- MgCu2-type ScAl<sub>2</sub>: CHGNet 0.3.0 (machine-learned potential) longitudinal speed of sound in a polycrystal 5.370 km/s, transverse speed of sound in a polycrystal 2.010 km/s, elastic Debye temperature 258.6 K
- cubic elemental silicon (Ia-3): PBE (remark: doubtful) lowest optical phonon at the zone centre (negative if imaginary) 156.1 cm⁻¹
- orthorhombic MgZr<sub>2</sub>O<sub>5</sub> (Cmcm): PBEsol mean electron mass 1.47 electron masses
- BAl3N4 (Cm): PBEsol volume 9.2 Å³ per atom
- rhombohedral double perovskite Ba<sub>2</sub>BiTaO<sub>6</sub>: optB88-vdW (remark: doubtful) hole mass (harmonic mean over directions) 0.437 m_e
- VO2 (Fm-3m): PBEsol density of states at the Fermi level 0.626 states/eV per atom, mean Fermi velocity 1.375 10⁵ m/s, spin polarisation near the Fermi level 100 %, largest spin moment on one atom 1.289 μB
- Mo2NbReS8 (P-6m2): LDA density of states within about 0.4 eV of the Fermi level 0.408 states/eV per atom, largest spin moment on one atom 0.003 μB
- Ti4VN5 (R-3m): MACE-MPA-0 (machine-learned potential) energy of formation -1.62 eV per atom
- tetragonal Ba<sub>3</sub>ZrTi<sub>2</sub>O<sub>9</sub> (P4/mmm), under biaxial strain of +3% in the (100) plane, other dimensions fixed: HSE03 computed smallest direct gap 3.037 eV
- AuAlO3 (C2/c): PBEsol lattice constant a 3.831 Å, lattice constant b 10.35 Å, lattice constant c 5.872 Å, density 8.011 g/cm³, mean distance to the nearest neighbour 1.937 Å, β of the conventional cell 104.4 °
- tetragonal AuAg (P4/mmm): CHGNet 0.3.0 (machine-learned potential) lowest optical phonon at the zone centre (negative if imaginary) 68.01 cm⁻¹
- InAlN2 (P3m1), +2.25% uniaxial strain along [1-100], other dimensions held: PBEsol hole mass (harmonic mean over directions) 0.383 m_e, energy relative to the unstrained cell 4.913 meV/atom, uniaxial stress, positive in tension 5.723 GPa
- delta′-LiAl3 (Pm-3m), -0.75% uniaxial strain along [111]: LDA volume 15.6 Å³ per atom
- orthorhombic Pb<sub>2</sub>FeNbO<sub>6</sub> (Pmm2), magnetic moments reversed on every other (100) plane: LAK largest spin moment on one atom 4.059 μB [experiment: PbFe0.5Nb0.5O3 (alloy, rhombohedral perovskite, R3): ordered moment = 2.55 μB (polycrystal, for Fe, 4.2 K, neutron diffraction)]
- chloromagnesite (magnesium dichloride): WC computed band gap 5.46 eV [experiment: band gap = 9.2 eV]
- monoclinic RhNiAl<sub>2</sub> (C2/m): PBEsol bulk modulus 171 GPa
- tetragonal CsBaInP<sub>2</sub> (P-4m2): LDA volume 38.8 Å³ per atom
- Pb2HfSnO6 (I4mm): MACE-MPA-0 (machine-learned potential) volume 14.4 Å³ per atom
- tetragonal FeAu<sub>2</sub>Ni (P4/mmm): SevenNet-l3i5 (machine-learned potential) (remark: doubtful: it relaxed to a cell whose proportions differ from the given one's by over 8%) volume 14.7 Å³ per atom
- post-perovskite calcium iridate, (001) plane strained biaxially by +1.6%: PBE density of states within about 0.2 eV of the Fermi level 0.674 states/eV per atom, largest spin moment on one atom 0.000 μB
- monoclinic ordered SnS<sub>0.6</sub>Se<sub>1.4</sub> (Cm), (010) plane strained biaxially by +0.8%: PBE+D3(BJ) computed smallest direct gap 0.672 eV
- orthorhombic ZrCo<sub>3</sub>Si<sub>4</sub> (Pmm2): PBE density of states within about 0.2 eV of the Fermi level 0.548 states/eV per atom, spin polarisation near the Fermi level -8.29 %, largest spin moment on one atom 0.249 μB
- Li5CuCl6 (C2/m): LDA mean distance from the Cu site to its 6 nearest neighbours 2.471 Å
- orthorhombic Pb<sub>2</sub>HfTiO<sub>6</sub> (Amm2): SevenNet-0 (machine-learned potential) volume 13.9 Å³ per atom